When Ca2YAgAsBr5 (P3m1) is calculated with r²SCAN+rVV10, the bulk modulus is 22 GPa.

We ran DFT (r2SCAN) on WCrNi2P4 (No. 59) and found that its magnetic moment is 0.00 μB per atom.

We ran r²SCAN+rVV10 on RhBi3 (No. 62) and found that its volume is 26.9 Å³ per atom.

When the (0001) surface of Ca4Sn3Te7 (R-3m) is calculated with r²SCAN+rVV10, the surface energy is 0.40 J/m².

We ran DFT (r2SCAN) on the (10-1) facet of ScTi5N4 (No. 12) and found that its work function is 3.64 eV.

When LiRe3N6 (P63/mcm) is calculated with DFT (r2SCAN), the density is 9.70 g/cm³, the energy above competing phases is 279 meV/atom, the cohesive energy is 5.31 eV/atom and the states at Fermi level is 0.36 per eV per atom.

We ran hybrid DFT (HSE06) on CaLa2O2 (I4/mmm) and found that its calculated band gap is 0.00 eV.

When Zn2Fe3(SeO4)6 (No. 2) is calculated with r²SCAN+U, the calculated band gap is 0.62 eV.

We ran DFT (r2SCAN) on VMo3O8 (No. 1) and found that its density is 5.99 g/cm³, its energy above competing phases is 28 meV/atom, its cohesive energy is 5.91 eV/atom and its states at Fermi level is 0.18 per eV per atom.

We ran DFT (r2SCAN) on Ba3MgAu5 (No. 62) and found that its density is 9.20 g/cm³, its energy above competing phases is 24 meV/atom, its cohesive energy is 3.52 eV/atom and its states at Fermi level is 0.44 per eV per atom.

We ran DFT (r2SCAN) on ditantalum pentoxide (No. 15) and found that its formation energy is -3.09 eV per atom. Experiment gives Ta2O5 (phase not stated) a formation enthalpy of -2050 kJ/mol (298 K).

When the (10-10) surface of RaZn3Se4 (P3121) is calculated with band alignment in G0W0 (on r²SCAN's bands) (remark: about 0.4 eV more on a face of like energy), the ionisation energy by G0W0 at the most stable face is 6.41 eV and the electron affinity by G0W0 is 3.87 eV.

We ran DFT (r2SCAN) on BiTeO4 (No. 9) and found that its formation energy is -1.23 eV per atom.

We ran DFT (r2SCAN) on Cu10MnPd(PO4)4 (No. 1) and found that its largest atomic moment is 4.00 μB, its magnetisation is 0.00 T and its lead of parallel spins over the best other order is -1 meV per magnetic atom.

When KMgAlH6 (No. 163) is calculated with r²SCANh, the calculated band gap is 4.24 eV.

When CsBi6NiGe4Te18 (No. 164) is calculated with r²SCAN+rVV10, the volume is 42.1 Å³ per atom.

We ran hybrid DFT (HSE06) on La3Ga5O12 (Ia-3d) and found that its calculated band gap is 4.77 eV.

When the (010) facet of Lu2HfSnS6 (No. 26) is calculated with r²SCAN+rVV10, the surface energy is 0.24 J/m².

When RePtAg (No. 166) is calculated with DFT (r2SCAN), the magnetic moment is 0.00 μB per atom.

We ran hybrid DFT (HSE06) on YAgF4 (No. 143) and found that its calculated band gap is 4.73 eV.

When Sc2TeSe2 (No. 70) is calculated with r²SCAN+rVV10, the shear modulus is 32 GPa and the Young's modulus is 80 GPa.

When CdGe3O7 (No. 5) is calculated with hybrid DFT (HSE06), the formation energy is -1.56 eV per atom.

We ran HSE06+D3 on B15PN16 (No. 36) and found that its formation energy is -1.25 eV per atom.

When tricesium arsenide (No. 185) is calculated with hybrid DFT (HSE06), the calculated band gap is 0.67 eV.